reactant complex of the gas-phase addition Nb((CH3)3CN)(N(CH3)2)3 + BCl3 → Nb(BCl2NC(CH3)3)(N(CH3)2)3Cl, S = 0 | ωB97X-D3(BJ) | r_B–Cl (bond cleaved in the reaction) 1.89 angstrom | boron-chlorine bond order from Mayer analysis for the bond that the reaction breaks 0.95 | Nb-Cl internuclear distance for the bond formed in going from reactants to products 2.78 angstrom | Mayer bond order (MBO) of the Nb–Cl bond created during the reaction 0.40 | B-N internuclear distance for the bond formed in going from reactants to products 3.90 angstrom | Mayer bond order (MBO) of the B–N bond created during the reaction 0.00
pre-reactive complex for gas-phase ligand exchange between WH(O)2Cl and BH3 to form WH2(O)2 and BH2Cl, S = 0 | ωB97X-D3(BJ) | B-Cl internuclear distance for the bond formed in going from reactants to products 3.63 angstrom | Mayer bond order (MBO) of the B–Cl bond created during the reaction 0.00
SnCl2 + BBr3 → SnBrCl + BBr2Cl ligand-exchange transition state in the gas phase, step 1 of 2 on the singlet surface | ωB97X-D3(BJ) | B-Cl internuclear distance for the bond formed in going from reactants to products 2.66 angstrom | Mayer bond order (MBO) of the B–Cl bond created during the reaction 0.26